Simulation summary

According to r²SCAN, a B-on-Ge substitution (site 2 of 3) in SnGe₃Te₄ (No. 6) (1-in-12 replacement) has a net magnetic moment of the simulation cell (spin only) of 1 μ_B and a maximum spin magnetic moment on a single atom of 0.411 μ_B.
According to PBEsol, a (010)-oriented surface of Ca₃Pd₂Au (No. 65) (thickness t = 14.8 Å) has a surface energy σ of 0.79 J m-2.
According to r²SCAN, a Mn-on-Ge substitution (site 5 of 7) in Ge₇C₅ (No. 8) (1-in-21 replacement) has a unit-cell parameter a of 12.25 angstrom, a lattice parameter b of 3.095 angstrom, a unit-cell parameter c of 9.659 angstrom, an average distance from the impurity site to the 2 nearest atoms of 1.997 angstrom and a relative change in volume per atom of 0.473 %.
According to PBEsol, the (001) surface of Mg2GaAl2 (P2/m) (13.8 Å film) has a density of electronic states g(E) within roughly 0.2 eV on either side of the Fermi level of 0.549 states/eV per atom.